Calculated properties

Calculations on Cs2BaThS4 [P2/m] with r²SCAN+rVV10 shifted to the HSE06 gap yield a direct absorption onset at α = 1 μm⁻¹ of 3.49 eV, a theoretical optical absorption onset relative to Eg of 0.48 eV, a direct absorption onset at α = 10 μm⁻¹ of 3.85 eV, an optical absorption coefficient for vertical transitions at a wavelength of 589 nm of 0.00 per μm and a limiting efficiency of a 0.5-micrometre-thick solar cell based on the direct absorption spectrum of 1.8 %.
With DFT-r2SCAN, we obtain for Ca2Pd17 [R-3m] a 4d-projected electron count per Pd site in the occupied bands of 9.3 and a band center ε_4d − EF of occupied Pd states of -2.48 eV.